Simulation summary

Crystal	Symmetry	System	Method	Remark	Formation energy from the elements [eV per atom]
copper cadmium scandium telluride CuCd2ScTe4	I-42m, No. 121	-	LAK	doubtful: it includes the strain energy of another functional's geometry	-0.67
intermetallic LaPtIn4Ga2	P4/mmm, No. 123	-	SevenNet-0 (machine-learned potential)	-	-0.47
intermetallic LaPdIn	P-6m2, No. 187	-	DFT (PBEsol)	-	-0.69
Bi2PS	R-3m, No. 166	-	DFT-LDA	doubtful: it includes the strain energy of another functional's geometry	-0.12
beryllium cadmium mercury telluride Be6CdHgTe8	F-43m, No. 216	-	DFT (PBEsol)	-	-0.27
RbLiPtF6	P-31c	-	DFT (PBEsol)	-	-2.15
LiCuCl3	Cmc21	-	rev-vdW-DF2	-	-1.13
Ca4As2HBr	R-3m	-	DFT-LDA	-	-1.32
Sc4BiS3	I4/mmm	-	SOGGA	doubtful: it includes the strain energy of another functional's geometry	-1.50
K2HgSiTe4	P4/nbm, No. 125	P-42m order with 100% unlike pairs	SOGGA	-	-0.48
hafnium vanadium oxide HfVO4	C2/m, No. 12	-	DFT (PBEsol)	-	-2.99
Sc2SSe2	R3m, No. 160	-	r2SCAN+D3(BJ)	-	-2.01
mercury magnesium oxide HgMg4O5	I4/mmm, No. 139	-	DFT (PBEsol)	-	-2.18
SrSiCl6	Fm-3m, No. 225	-	r2SCAN meta-GGA	-	-1.65
LiH3N3C3S3Cl	R3m, No. 160	-	HSE06 hybrid DFT	-	-0.26
Ba4Sr3MgSn4	Pm	-	HSE06 hybrid DFT	-	-0.69
hafnium zirconium nitride Hf2ZrN	Cmmm, No. 65	-	MS1	-	-0.98
titanium ruthenium germanide TiRu4Ge3	Pmmm, No. 47	-	PET-MAD-S 1.6 (machine-learned potential)	-	-0.43
SnGeC4	P-3m1, No. 164	-	SevenNet-l3i5 (machine-learned potential)	-	0.70
Ge3Sn2S3Se7	P3m1, No. 156	-	MS0	doubtful: it includes the strain energy of another functional's geometry	-0.17
strontium titanium hydride SrTiH4	R-3m, No. 166	-	DFT (PBEsol)	-	-0.39
cesium sodium manganese fluoride CsNa2Mn2F7	I4/mmm, No. 139	-	PBE+U	-	-2.94
intermetallic Ir2NiAg3	C2/m, No. 12	-	r2SCAN+rVV10	-	0.37
magnesium gallate (MgGa2O4)	Pnma, No. 62	-	r2SCAN meta-GGA	-	-2.30